compound  symmetry  method  calculated band gap [eV]
MgCd₄S₃Se₂  Cm, No. 8  PBE0@PBE  1.58